Simulation summary

Ti(N(CH3)2)4 adsorbed on Al-terminated Al3Ti(110)
functional: optB88-vdW//rev-vdW-DF2
remark: the same calculation in rev-vdW-DF2 missed its lab check
adsorption energy (negative if bound): -1.66 eV
formation energy (against Ti(s), CH4(g), NH3(g) and H2(g)): 3.80 eV

SiH3Br/Mo(111) adsorption system
functional: rev-vdW-DF2
remark: this method missed its lab check
adsorption energy (negative if bound): -2.08 eV
formation energy (against SiH4(g), HBr(g) and H2(g)): -2.81 eV